First-principles data

[r2SCAN] hexagonal GaN, lithium on the gallium site, charge -2, C3v symmetry, local vibrational mode: the 7th highest of 7, in a phonon gap: mode kinetic energy fraction on the defect Li = 0.36, fraction of the mode's kinetic energy on one N atom 2.03 Å from the defect Li atom = 0.20, fractional contribution of a nearby gallium atom to the kinetic energy of the mode (greater of 2 such contributions) = 0.07, fractional contribution of a nearby gallium atom to the kinetic energy of the mode (lesser of 2 such contributions) = 0.06, KE(N)/KE(mode) for N at 2.02 Å from defect Li (maximum over 3 such atoms) = 0.04, fraction of the mode's kinetic energy on an N atom 2.02 Å from the defect's Li (2nd largest fraction among 3 such atoms) = 0.04